DFT results

In₂N [P-3m1] | r²SCAN+rVV10 | density: 6.87 g/cm³ | cohesive energy: 3.27 eV/atom | states at Fermi level: 0.225 per eV per atom
AlAsNb₇O₃₂V₇ [P1] | r²SCAN+U | density: 5.32 g/cm³ | energy above competing phases: 46 meV/atom
In₂NTi₂ [P-3m1] | DFT (r2SCAN) | density: 6.89 g/cm³ | energy above competing phases: 123 meV/atom | cohesive energy: 4.64 eV/atom | states at Fermi level: 0.84 per eV per atom
Pd4Au3In [P4/mmm] | DFT (r2SCAN) | density: 14.30 g/cm³ | energy above competing phases: 6 meV/atom | cohesive energy: 3.94 eV/atom | states at Fermi level: 0.27 per eV per atom
B₂₄Ba₃Th [Im-3m] | DFT (r2SCAN) | density: 5.01 g/cm³ | energy above competing phases: 2 meV/atom | cohesive energy: 6.25 eV/atom | states at Fermi level: 0.08 per eV per atom
Ir₃La₆O [Cmc2₁] | DFT (r2SCAN) | density: 8.37 g/cm³ | energy above competing phases: 19 meV/atom | cohesive energy: 5.97 eV/atom | states at Fermi level: 0.67 per eV per atom
Cd₈Hg₄InMg₃S₁₆ [P-4m2] | HSEsol | density: 5.09 g/cm³ | energy above competing phases: 48 meV/atom
O₄₈Sb₁₅TaW₈ [P1] | r²SCANh | density: 6.96 g/cm³
F₆NaRb₂Tm [I4/m] | DFT (r2SCAN) | density: 4.72 g/cm³ | energy above competing phases: -14 meV/atom
Ag₂Cl₄Pd [Cmce] | r²SCAN+rVV10 | density: 4.82 g/cm³ | energy above competing phases: 14 meV/atom | cohesive energy: 2.97 eV/atom
Hf4InGaN2 [Pmmn] | DFT (r2SCAN) | density: 11.96 g/cm³ | energy above competing phases: 39 meV/atom | cohesive energy: 6.19 eV/atom | states at Fermi level: 0.32 per eV per atom
As₁₆Ru₁₅Sr₈ [P-4m2] | DFT (r2SCAN) | density: 7.21 g/cm³ | energy above competing phases: 16 meV/atom | cohesive energy: 4.73 eV/atom | states at Fermi level: 0.38 per eV per atom